First-principles data

## FeCoSi in C2/m, no. 12
r2SCAN results
K0: 222 GPa

## BeHfTe in Cmcm, no. 63
r2SCAN results
K0: 41 GPa

## Ba2Y2O5 in Pbam, no. 55
r2SCAN results
K0: 86 GPa

## Fe5(PO4)4 in P-1, no. 2
r²SCAN+U results
K0: 68 GPa

## Gd3Al5O12 garnet
r2SCAN results
K0: 185 GPa

## 8H-barium manganite
r²SCAN+U results
K0: 113 GPa

## BaGa in R-3m, no. 166
r²SCAN+rVV10 results
K0: 20 GPa

## α-Al2O3 in R-3c
r2SCAN results
K0: 256 GPa
experimental value: bulk modulus = 250 GPa (ceramic, hot-pressed, density 3.92 g/cm3, ultrasonic velocity)

## NaDyCl4 in P-1
r²SCAN+rVV10 results
K0: 27 GPa

## Y7In3N2 in Cmmm
PBEsol results
K0: 81 GPa

## C-type scandium oxide
r2SCAN results
K0: 182 GPa
experimental value: bulk modulus = 154 GPa

## K2Ag2In in Immm, no. 71
r2SCAN results
K0: 23 GPa

## Ca2HoBiMn4O12 in Pm, no. 6
r2SCAN results
K0: 193 GPa

## Sr2Cu3O4Cl2 in I4/mmm
r2SCAN results
K0: 64 GPa

## La2Zn5Ga3 in Ibam, no. 72
r2SCAN results
K0: 80 GPa

## CaPbTe2 in P4/mmm, no. 123
r2SCAN results
K0: 41 GPa

## Y4BiTe7 in P-4m2, no. 115
r²SCAN+rVV10 results
K0: 64 GPa

## Sr6Nb2O11 in P1, no. 1
r2SCAN results
K0: 99 GPa

## CeRu3B2 in P6/mmm
r2SCAN results
K0: 240 GPa

## Rb2PdF6 in Fm-3m, no. 225
r2SCAN results
K0: 20 GPa

## CaTm2O4 in Pnma
r2SCAN results
K0: 124 GPa

## BiBO3 in P21/c
r²SCAN+rVV10 results
K0: 71 GPa

## PbPd2O4 in I41/a
PBEsol results
K0: 124 GPa

## Zr2FeGe2 in C2/m, no. 12
r2SCAN results
K0: 137 GPa